Computed values

r²SCAN+U and HSE06 run on BiCrO4 (Cmcm, #63) (remark: has imaginary modes) finished: high-frequency dielectric constant ε_∞ = 4.83, ionic dielectric constant = 21.3, refractive index = 2.20, Δn = 0.214, normal-incidence reflectivity from ε_∞ = 0.140, electronic polarisability = 12.1 Å³ per formula unit
HSE run on LaB2O4Cl (P-1) finished: high-frequency dielectric constant ε_∞ = 3.14, refractive index = 1.77, Δn = 0.053, normal-incidence reflectivity from ε_∞ = 0.078, electronic polarisability = 10.8 Å³ per formula unit
HSE run on NaClO2·3H2O (P-1, #2) finished: high-frequency dielectric constant ε_∞ = 2.16, refractive index = 1.47, Δn = 0.100, normal-incidence reflectivity from ε_∞ = 0.036, electronic polarisability = 8.61 Å³ per formula unit
HSE run on BaSbF5 (Pbcm, #57) finished: high-frequency dielectric constant ε_∞ = 2.41, refractive index = 1.55, Δn = 0.044, normal-incidence reflectivity from ε_∞ = 0.047, electronic polarisability = 9.36 Å³ per formula unit
HSE run on Cu2OCl2 (Fddd, #70) finished: high-frequency dielectric constant ε_∞ = 3.91, refractive index = 1.98, Δn = 0.086, normal-incidence reflectivity from ε_∞ = 0.108, electronic polarisability = 10.4 Å³ per formula unit
HSE run on YAg3Se3 (R-3, #148) finished: high-frequency dielectric constant ε_∞ = 7.55, refractive index = 2.75, Δn = 0.191, normal-incidence reflectivity from ε_∞ = 0.218, electronic polarisability = 27.3 Å³ per formula unit
HSE run on NbF4 (I4/mmm, #139) finished: high-frequency dielectric constant ε_∞ = 2.67, refractive index = 1.63, Δn = 0.046, normal-incidence reflectivity from ε_∞ = 0.058, electronic polarisability = 5.59 Å³ per formula unit
r²SCAN run on K2Ti(IO3)6 (R-3, #148) finished: high-frequency dielectric constant ε_∞ = 4.18, ionic dielectric constant = 15.3, refractive index = 2.04, Δn = 0.040, normal-incidence reflectivity from ε_∞ = 0.118, electronic polarisability = 51.4 Å³ per formula unit
HSE run on Sr3HfTi2O9 (P-3m1, #164) finished: high-frequency dielectric constant ε_∞ = 4.60, refractive index = 2.14, Δn = 0.003, normal-incidence reflectivity from ε_∞ = 0.132, electronic polarisability = 24.6 Å³ per formula unit
HSE run on SrAgSb (P6_3/mmc, #194) finished: high-frequency dielectric constant ε_∞ = 11.9, refractive index = 3.45, Δn = 0.521, normal-incidence reflectivity from ε_∞ = 0.303, electronic polarisability = 15.7 Å³ per formula unit
HSE run on Sr2YSbO6 (R-3, #148) finished: high-frequency dielectric constant ε_∞ = 3.56, refractive index = 1.89, Δn = 0.023, normal-incidence reflectivity from ε_∞ = 0.094, electronic polarisability = 15.5 Å³ per formula unit
r²SCAN and r²SCAN+rVV10 run on Ba2SnSb2 (Cmc2_1, #36) finished: high-frequency dielectric constant ε_∞ = 13.0, ionic dielectric constant = 7.02, refractive index = 3.61, Δn = 0.493, normal-incidence reflectivity from ε_∞ = 0.320, electronic polarisability = 36.2 Å³ per formula unit
r²SCAN and PBEsol+U run on Ba2Tb2Cu2Ti2O11 (P4/mmm, #123) (remark: has imaginary modes) finished: high-frequency dielectric constant ε_∞ = 6.57, refractive index = 2.56, Δn = 0.360, normal-incidence reflectivity from ε_∞ = 0.192, electronic polarisability = 36.5 Å³ per formula unit, highest polar LO phonon frequency = 790 cm-1
r²SCAN and r²SCAN+rVV10 run on In3AlSb4 (I-42m, #121) finished: high-frequency dielectric constant ε_∞ = 13.3, ionic dielectric constant = 1.91, refractive index = 3.64, Δn = 0.015, normal-incidence reflectivity from ε_∞ = 0.324, electronic polarisability = 50.9 Å³ per formula unit
HSE run on MgRuF6 (P-31c) finished: high-frequency dielectric constant ε_∞ = 2.43, refractive index = 1.56, Δn = 0.015, normal-incidence reflectivity from ε_∞ = 0.048, electronic polarisability = 7.47 Å³ per formula unit
HSE run on NbP2S6 (P1, #1) finished: high-frequency dielectric constant ε_∞ = 6.74, refractive index = 2.60, Δn = 0.577, normal-incidence reflectivity from ε_∞ = 0.197, electronic polarisability = 31.4 Å³ per formula unit